Compound	Symmetry	System	Theory	Remark	Result
monoclinic copper indium tungsten oxide (CuInW2O8)	No. 3	neutral vacant W site (site 2 of 2), 24-atom supercell	DFT (LDA)	doubtful: the moment doesn't fit the electron count, so bands are partly filled on this k-mesh	net spin moment of the cell 1.871 μB; largest spin moment on one atom 0.596 μB
tetragonal intermetallic FeIr3Ga2(101) surface	No. 123	slab thickness = 11.4 Å	DFT-PBEsol	-	surface energy 2.42 J/m²
tetragonal intermetallic Mn2ZnGa	No. 123	neutral vacant Ga site, 32 atoms per supercell, pure elements as reference	MACE-MPA-0 (machine-learned potential)	-	formation energy 2.10 eV
orthorhombic intermetallic TiTaMo4(010) surface	No. 65	slab thickness = 4.8 Å	DFT-HSE06	-	calculated band gap 0.00 eV
tetragonal intermetallic Sc5ZrRh4(110) surface	No. 123	slab thickness = 4.5 Å	r2SCAN+SOC	doubtful: it includes the strain energy of another functional's geometry	surface energy 1.50 J/m²
tetragonal intermetallic TiTa(001) surface	No. 129	slab thickness = 12.9 Å	DFT-r2SCAN	-	surface energy 1.59 J/m²
CaMg5Ga2	Immm	Ge substituting for Ga, 1 in 6	DFT (LDA)	doubtful: it includes the strain energy of another functional's geometry	substitution energy -0.36 eV
Co2AgCu	R-3m	(11-20) surface, 7.7 Å film	DFT-r2SCAN	-	work function 4.20 eV
monoclinic PSbSnSr2(010) surface	No. 11	slab thickness = 13.2 Å	DFT-HSE06	-	electron affinity 3.31 eV
triclinic Ga8SSe4Te3	No. 1	As at the Se position (site 3 of 4), substitution level 1/8	r2SCAN+D3(BJ)	doubtful: the moment doesn't fit the electron count, so bands are partly filled on this k-mesh	net spin moment of the cell 0.556 μB; largest spin moment on one atom 0.054 μB
monoclinic Hg2Se2Te3Zn3	No. 8	neutral interstitial O atom, 30-atom supercell	DFT-HSE06	-	calculated widest gap near the Fermi level 0.750 eV; calculated gap between filled and empty levels 0.750 eV
orthorhombic BaCl2O8	No. 70	P at the O position (2-fold site), substitution level 1/32	DSH	-	calculated gap between filled and empty levels 4.396 eV; net spin moment of the cell 1 μB; largest spin moment on one atom 0.394 μB